According to LDA, SrNiSiGe2 (No. 42) has a density of states N(E) averaged over approximately E_F ± 0.4 eV of 0.348 states/eV per atom.
At the r²SCAN level, Y3PtAl3Sn2 (No. 189) (in the unit cell of Y3CoAl3Sn2) shows a density of states N(E) averaged over approximately E_F ± 0.2 eV of 0.447 states/eV per atom.
At the r²SCAN+rVV10 level, BaTiWO6 (No. 149) shows a computed minimum vertical band gap of 3.575 eV.
At the GGA-PBEsol level, Cd2Zn2TeS3 (No. 8) (remark: doubtful) shows a direction-averaged hole mass m_h (harmonic mean) of 0.213 m_0.
According to BEEF-vdW, CsZnAs (No. 129) has a B_0 of 16 GPa.
According to GGA-PBEsol, MgZr2Pd3 (No. 123) has a ΔE_f of -0.65 eV atom⁻¹.
According to r²SCAN, AlBP2 (Pmn21) (remark: without LO-TO splitting) has a highest Γ-point phonon frequency of 682 cm-1.
According to SevenNet-l3i5 (machine-learned potential), K2CdSnS4 (No. 121) (under 3 GPa) has an atomic volume of 24.0 Å^3/atom.